Simulation summary

r²SCAN predicts that the point defect Ru_Al (site 1 of 2) in D022 tantalum trialuminide (site fraction 1/27) has a DOS near EF (about ±0.4 eV) of 0.306 states/eV per atom. HSE gives the point defect Fe_Pt in fluorite-type platinum dialuminide (site fraction 1/16) a DOS near EF (about ±0.4 eV) of 0.336 states/eV per atom, a spin polarization near EF of -4.60 % and a maximum atom-resolved spin moment of 2.437 μ_B. GGA-PBEsol gives the point defect Se_S (site 3 of 3) in Ag2GaS3 [Cc, monoclinic] (site fraction 1/24) a DOS near EF (about ±0.4 eV) of 0.490 states/eV per atom. MS-B86bl gives a neutral C vacancy in Sc4GeCBi [P21/m] (28-atom cell) a DOS near EF (about ±0.4 eV) of 0.716 states/eV per atom. GGA-PBEsol gives Pt substituting for Cu (next to 2 Cu and 4 Zn) in Ba2Cu4Zn5 [C2/m] (8.33% Pt) a DOS near EF (about ±0.4 eV) of 0.451 states/eV per atom. HSE gives ordered Hf0.5Ti1.5Ge [Fmm2, orthorhombic] a DOS near EF (about ±0.4 eV) of 0.735 states/eV per atom. r²SCAN+SOC gives a neutral Al-on-Ca antisite in Ca3AuAl3Ge2 [P31m] (27-atom cell) a DOS near EF (about ±0.4 eV) of 0.224 states/eV per atom. GGA-PBEsol gives a neutral Sn vacancy in TiNb2Sn [P42/mmc] (32-atom cell) (remark: doubtful: the average over energy may be far from the value at the Fermi level itself, and can even change the other way) a DOS near EF (about ±0.4 eV) of 1.297 states/eV per atom. vdW-DF3-opt1 predicts that La substituting for Sr in SrPdSb [I41md] (1 in 10) has a DOS near EF (about ±0.4 eV) of 0.447 states/eV per atom. r²SCAN+SOC gives Sc2Mn3Al [R-3m] a DOS near EF (about ±0.4 eV) of 0.847 states/eV per atom. r²SCAN+rVV10 gives a neutral Si vacancy (3-fold site) in ScCoTiSi2 [C2/m] (30-atom cell) a DOS near EF (about ±0.4 eV) of 0.663 states/eV per atom. HLE17 predicts that AsSb7 [Fmm2, orthorhombic] (remark: doubtful) has a DOS near EF (about ±0.4 eV) of 0.146 states/eV per atom. BLYP predicts that the point defect Co_Ni in Ni2Si2Zr [I4/mmm, tetragonal] (site fraction 1/10) has a DOS near EF (about ±0.4 eV) of 0.621 states/eV per atom, a spin polarization near EF of -1.75 %, a net magnetic moment of the simulation cell (spin only) of 0.744 μ_B and a maximum atom-resolved spin moment of 0.391 μ_B. HISS predicts that the point defect Hf_Zr (8-fold site) in Ge3NZr5 [P6_3/mcm, hexagonal] (dopant: Hf, 10%) has a DOS near EF (about ±0.4 eV) of 0.329 states/eV per atom. GGA-PBEsol gives La2Sc2Ge2C [I4/mmm] (remark: doubtful: the average over energy may be far from the value at the Fermi level itself, and can even change the other way) a DOS near EF (about ±0.4 eV) of 0.327 states/eV per atom. SOGGA11 predicts that AuNi2Sn4 [C2/m, monoclinic] has a DOS near EF (about ±0.4 eV) of 0.365 states/eV per atom. HSE gives the point defect N_O in Cl5Fr2OW [I4mm, tetragonal] (site fraction 1/4) a DOS near EF (about ±0.4 eV) of 0.250 states/eV per atom. r²SCAN gives AsHfNi4P3TiZr [Pm, monoclinic] (remark: doubtful: the average over energy may be far from the value at the Fermi level itself, and can even change the other way) a DOS near EF (about ±0.4 eV) of 0.339 states/eV per atom. GGA-PBEsol gives Ga4NiPd3 [R3, rhombohedral] a DOS near EF (about ±0.4 eV) of 0.314 states/eV per atom, a Hill shear modulus of 58.59 GPa, a polycrystalline Young's modulus (Hill) of 156.4 GPa, an elastic constant C11 of 241.9 GPa, an elastic constant C12 of 124.3 GPa and an elastic constant C13 of 112.7 GPa. GGA-PBEsol gives the point defect Zn_Cu in AgCu [R-3m, rhombohedral] (site fraction 1/16) a DOS near EF (about ±0.4 eV) of 0.303 states/eV per atom. HISS gives Z phase (CrNTa) a DOS near EF (about ±0.4 eV) of 0.256 states/eV per atom. OFR2 gives the point defect Ti_Ir in rutile iridium(IV) oxide (site fraction 1/8) a DOS near EF (about ±0.4 eV) of 0.432 states/eV per atom. TASK predicts that the point defect H_i^{×} in As2InSr2 [Cc, monoclinic] (30-site supercell) has a DOS near EF (about ±0.4 eV) of 0.121 states/eV per atom. HSE predicts that the point defect C_P (next to 6 Ti) in ordered Hf0.25Ti0.75As0.5P0.5 [P3m1, trigonal] (site fraction 1/8) has a DOS near EF (about ±0.4 eV) of 0.291 states/eV per atom.